Simulation summary

Within DFT-HSE06, a Ga atom (bonded to 4 O at 1.81 to 1.89 Å; 2.2 Å from the defect's centre; 4.4 Å into the amorphous InGaZnO4 from the interface) at a Ga vacancy with added 2 H (charge -1; 2.4 Å into the amorphous InGaZnO4 from the interface) in a stack of a-SiO₂ on a-InGaZnO₄ (remark: one small model of the interface; includes a wider rearrangement of the stack; atoms move off their sites) is found to have a ground-state Ga partial charge from intrinsic atomic orbitals of 1.10 e.
Within DFT-HSE06, a Ga atom (bonded to 4 N at 1.93 to 1.95 Å; 3.0 Å from the defect's centre; 3.3 Å into the Al0.25Ga0.75N from the interface at the metal face (0001) of Al0.25Ga0.75N) at interstitial H (charge +1; 1.4 Å into the Al0.25Ga0.75N from the interface at the metal face (0001) of Al0.25Ga0.75N) in a stack of Si₃N₄/Al₀.₂₅Ga₀.₇₅N stack with interfaces on the polar Al₀.₂₅Ga₀.₇₅N faces (remark: one small model of the interface) is found to have a ground-state Ga partial charge from intrinsic atomic orbitals of 0.85 e.
Within DFT-HSE06, a Ga atom (bonded to 3 N at 1.97 to 2.08 Å and 1 Ga at 2.66 Å; 1.8 Å from the defect's centre; 6.1 Å into the GaN from the interface at the Ga face (0001) of GaN) at an N vacancy (charge -1; 6.2 Å into the GaN from the interface at the N face (000-1) of GaN) in a stack of pseudomorphic Al₀.₂₅Ga₀.₇₅N layer on a GaN(0001) substrate (remark: one small model of the interface; the alloy is an ordered stand-in) is found to have a ground-state Ga partial charge from intrinsic atomic orbitals of 0.54 e.
Within DFT-HSE06, a Ga atom (bonded to 3 N at 1.92 to 1.94 Å and 1 O at 2.01 Å; bonded to the added O; 0.8 Å into the GaN from the interface at the Ga face (0001) of GaN) at a Ga dangling bond (backed by three N) with added OH (charge 0; 0.4 Å into the amorphous SiO2 from the interface at the Ga face (0001) of GaN) in a stack of SiO₂/GaN stack with interfaces on the polar GaN faces (remark: one small model of the interface) is found to have a ground-state Ga partial charge from intrinsic atomic orbitals of 0.97 e.